First-principles data

LaOTeSe2 (P4/nmm) | DFT (r2SCAN) | DOS at the Fermi level (SOC included) 0.15 per eV per atom
LuU4O4S5 (I4/mmm) | DFT (r2SCAN) | DOS at the Fermi level (SOC included) 0.36 per eV per atom
Ti-W compound TiW7 (Im-3m) | DFT (r2SCAN) | DOS at the Fermi level (SOC included) 0.34 per eV per atom | atomization energy per atom with SOC 7.28 eV per atom
HfCoAs (Pnma) | DFT (r2SCAN) | DOS at the Fermi level (SOC included) 0.10 per eV per atom